Simulation summary

* clean TiN(100) surface, RuO4 adsorbed on a full inhibitor layer of trichloro(propyl)silane (bound by Si(nPr)Cl3 → SiC3H7Cl2* + Cl*; 1.7 per nm²), 1.78 nm² supercell: transition-state theory on r²SCAN+rVV10 (remark: not checked against measurements; its electronic state is in doubt; with estimated vibrations) Arrhenius activation energy of molecular desorption (250 °C) 6.25 eV, log10 of the prefactor of molecular desorption in s⁻¹ (250 °C) 17.8, log10 of the rate constant of molecular desorption in s⁻¹ (150 °C) -56.6, log10 of the rate constant of molecular desorption in s⁻¹ (250 °C) -42.4, log10 of the rate constant of molecular desorption in s⁻¹ (350 °C) -32.8
* clean Si(001)-2×1, band of the Si-Si stretch of SiH2 bonded to two Si (mixed with the motion of the slab's own bonds; the higher in wavenumber of 2 such; one mode per cell) at the reacting site after the step SiH2(g) → SiH2* (at the two atoms of one dimer (bare Si and bare Si)), 2.4 nm² cell: rev-vdW-DF2 (remark: not checked against measurements; the product may have lower forms) infrared intensity (per cell, field normal to the surface) 0.1 km/mol
* β-Si3N4(0001) slab terminated by 6.0 NH2 and 6.0 NH per square nanometer of surface, C atom (in C6H18HfN3; bonded to 3 H and N; one of 6 alike) of the adsorbed product of the step N-H* + HfCp(NMe2)3 → N-Hf(NMe2)3* + CpH, adsorbed at an areal density of 0.67/nm²: r²SCAN+rVV10 (remark: the product may have lower forms) shortest bond length C-H 1.09 Å, longest bond length C-H 1.10 Å, bond length C-N 1.46 Å, height above the adsorbate-free surface's top heavy atom 3.2 Å
* near-interface H interstitial in SiO2/Si(111), 0.1 Å from interface 2 in a-SiO2, bonded to 2 Si for q = +1 and to 1 Si for q = -1: TASK (remark: one site in one model; the same calculation in HSE06 missed its lab check) effective correlation energy U (charge 0) -0.10 eV
* isolated system of one neutral argon atom and one neutral gold atom, lowest state identified, atoms colliding head-on, vs. initial relative kinetic energy: scalar-relativistic CCSD(T) (remark: not checked against measurements) distance of closest approach (at 1 eV) 2.225 Å, distance of closest approach (at 3 eV) 1.938 Å, distance of closest approach (at 10 eV) 1.647 Å, distance of closest approach (at 30 eV) 1.384 Å, distance of closest approach (at 100 eV) 1.095 Å, distance of closest approach (at 300 eV) 0.855 Å
* SbH3 adsorbed on the α-cristobalite SiO2 (101) surface (4.9 single silanols nm⁻²), molecular adsorbate, areal density 0.61 nm⁻²: ωB97M-V//r²SCAN+rVV10 (remark: the same calculation in r2SCAN+rVV10 missed its lab check) adsorption energy (negative if bound) -0.29 eV
* a free-standing (001) film of 6 cation layers cut from polar orthorhombic (Pca21) HfO2, polar axis c, 1×2 cell, with 2 × (OH⁻ added on the positive face and H⁺ added on the negative face), doped with 1 Nb for Hf and 1 N for O per 52 Å² cell, dopants in the outermost cation layer at the polarization's negative face: r²SCAN+rVV10 (remark: not checked against measurements) shortest distance from Nb to N 4.69 Å, mean change in the bond vectors far from the dopants 0.01 Å
* gas-phase reaction TiCp2Me2 + NH3 → TiCp2Me(NH2) + CH4: r²SCAN-D4//PBE0-D3(BJ) (remark: not checked against measurements; the barrier from the reactants' complex may be much higher) activation enthalpy at 298 K (one step, from separated reactants) 114.3 kJ/mol
* bare Ru(0001), surface Ru atom (bonded to 9 Ru, and to Cl and Si of the adsorbate; level with the adsorbate-free surface's top heavy atom) beside reacted SiH2Cl2 (split into Cl2Si (on Ru) and 2 × H (on Ru)), coverage 0.99 per nm²: PBEsol ΔSCF on r²SCAN+rVV10 geometries (remark: its lab check passed, but had no case like this; other products may be lower) core-level Ru 3d5/2 binding energy (from the Fermi level, calibrated to one measured line) 279.79 eV, core-level Ru 3d5/2 binding-energy shift (relative to the substrate's own line) -0.20 eV
* baddeleyite-type HfO2, Te-on-O substitution (Te_O), 3-coordinate O site, mean O–Hf bond length 2.08 Å, spin-only moments 1 μB (charge +3) and 0 μB (charge +2), charge +3 in a higher-lying local minimum: r²SCAN + one-dimensional multiphonon theory with HSE06 coupling (remark: it has rearranged away from the named sites; one charge is never the lowest (negative U); the host also self-traps holes; the repulsion is overstated; depends on where the coupling is taken; such values missed their lab check badly, and real capture can be far faster) direct multiphonon capture cross-section at 300 K (hole capture at charge +2) 4.9e-21 cm²
* Si2H6 adsorbed on W(110), with half a layer of O in threefold hollows (2×1), coverage 0.88 per nm², intact: r²SCAN+rVV10 (remark: at best metastable, as a reacted form is lower in r2SCAN+rVV10; some Bader basins are ill defined) net Bader charge on the adsorbate 0.06 e
* amorphous InGaZnO4 (cooled at 3 K/ps), In atom (neighbours O at 2.04, 2.09, 2.12, 2.17 and 2.22 Å; H at 2.45 Å; nearest metal Zn at 2.91 Å; 2.45 Å from the defect) at interstitial H (charge 0; as H on metal; nearest metals Zn at 1.7 Å, In at 2.4 Å, Ga at 2.5 Å, Ga at 2.6 Å and In at 3.0 Å): LAK on r²SCAN geometries (remark: a learned potential made the glass; this form is never the stable one in HSE06) net s spin on the atom (in its PAW sphere) -0.004 electrons, net p spin on the atom (in its PAW sphere) -0.006 electrons, net d spin on the atom (in its PAW sphere) 0.000 electrons
* H interstitial in amorphous In-Ga-Zn-O (In:Ga:Zn = 3:1:1), Fermi energy at E_C, chemical potential set by ½H2: HSE06 hybrid DFT (remark: a learned potential made the glass; not checked against measurements) standard deviation over sites of the formation energy (charge +1) 0.22 eV, standard deviation over sites of the formation energy (charge -1, counting only the hydride at -1) 0.25 eV
* SiO2 on strained Si0.75Ge0.25(110), lattice-matched in-plane to Si, Si dangling bond (backed by three Si, a centre of the Pb family) with added H near the interface, Si0.75Ge0.25 side of interface 2, d = 0.8 Å: HSE06 hybrid DFT (remark: one site in one model; a lower structure may be missing; this method missed its lab check) passivation reaction energy (negative if exothermic) exchanging atoms with H2 molecules (Fermi level at mid-gap of Si0.75Ge0.25) -1.08 eV
* Ta (Im-3m), slip by 1/2[1-11] on the (110) plane, biaxially stretched by 2% in the plane: r2SCAN meta-GGA (remark: not checked against measurements) unstable stacking fault energy (relaxed only along the normal) 789 mJ/m², fraction of the slip at the energy's maximum (relaxed only along the normal) 0.5, greatest restoring stress (relaxed only along the normal) 8.58 GPa
* bixbyite Y2O3, Cl-on-O substitution (Cl_O), charge +1, atom: Y with 5 O at 2.16 to 2.29 Å and 1 Cl at 2.76 Å, 2.8 Å from the defect: r2SCAN meta-GGA Bader charge of Y (ground state) 2.19 e, change in the Bader charge of Y (from the perfect crystal) -0.01 e
* splitting of Rh(CH2CHCH2)(CO)* into co-products Rh(CO)* and CH2CHCH2* on the (111) face of rhodium: harmonic transition-state theory on RPBE//rev-vdW-DF2 (remark: DFT didn't follow the whole path) log10 of the forward rate constant in s⁻¹ (200 °C) 6.9, log10 of the forward rate constant in s⁻¹ (300 °C) 7.8, log10 of the forward rate constant in s⁻¹ (400 °C) 8.5, log10 of the backward rate constant in s⁻¹ (300 °C, per site at unit coverages) 11.0
* N_O in amorphous In-Zn oxide (In:Zn = 2:1): HSE06 (relaxed in HSE06) (remark: a learned potential made the glass; not checked against measurements, and a related check on crystals missed) standard deviation over sites of the reaction energy of filling the O vacancy (from ½N2, charge +2 when empty and -1 when filled, Fermi level at the conduction band minimum) 0.92 eV
* gaseous NEtMe, name: ethylmethylaminyl radical: CCSD(T)//ωB97X-D3(BJ) adiabatic electron affinity 0.63 eV
* the reaction cyclo[CH(SiH2)CHCHCHCH]* → (Cp)* + SiH2* on Si-terminated MnP-type RhSi(011) (axes b < a < c): rev-vdW-DF2 (remark: this method missed its lab check) activation barrier from the adsorbed reactant 0.75 eV
* Al/Ir-terminated IrAl(110) with one Al atom 4.4 Å below the surface replaced by Rh: BEEF-vdW on rescaled rev-vdW-DF2 geometries (remark: the same calculation in rev-vdW-DF2 missed its lab check on pure metals) substitution energy (Rh taken from solid Rh, Al returned to solid Al) 3.31 eV
* Ge, substitutional N (N_Ge), at the measured lattice, charge 0, spin 1/2, about C3v symmetry, nucleus: Ge with 4 Ge at 2.45 to 2.47 Å, 6.35 Å from the atom with the most spin, mean of 6 alike: PBEsol on HSE06 geometries (remark: probably depends on the cell's size; sensitive to the k-mesh) net spin on the atom (in its Voronoi cell) 0.010 electrons
* TiO2 (rutile), (001) film coherently strained to IrO2, space group P42/mnm, ideal rutile axes with a ≤ b: GGA-PBEsol (remark: not checked against measurements) lattice constant a 4.472 Å, lattice constant b 4.472 Å, lattice constant c 2.995 Å, volume per formula unit 29.95 Å³
* H-terminated Si(001)-(2×1) except at the reaction site, reaction SiCl4(g) → SiCl3* + Cl* (dissociative adsorption) at the two atoms of one dimer (bare Ge and bare Ge), 2.36 nm² surface cell: rev-vdW-DF2//r²SCAN+rVV10 (remark: not checked against measurements) adsorption energy before reaction (negative if bound) -0.42 eV, reaction energy (from the separated reactants to the product) -1.62 eV